Computed values

[r2SCAN] CuB2P5 (space group I-42m, No. 121): net moment = 0.0 μB per atom
[r2SCAN+rVV10] MoAs2Te2 (space group R3m, No. 160): net moment = 0.0 μB per atom
[revTPSS] ReB2-type MnB2 (space group P63/mmc, No. 194): net moment = 0.0 μB per atom [observed: MnB2 (AlB2 type, P6/mmm): saturation moment per atom = 0.0633 μB]
[r2SCAN] ZrHfCa2N4 (space group I-4m2, No. 119): net moment = 0.0 μB per atom
[r2SCAN+rVV10] Hg(IO3)2 (space group P21/c): net moment = 0.0 μB per atom
[r2SCAN] Zr5HfN6 (space group C2/m, No. 12): net moment = 0.0 μB per atom
[r2SCAN] TlLa2Mo2O12As (space group C2/c, No. 15): net moment = 0.0 μB per atom
[r2SCAN] Pd3CaB (space group Pm-3m, No. 221): net moment = 0.0 μB per atom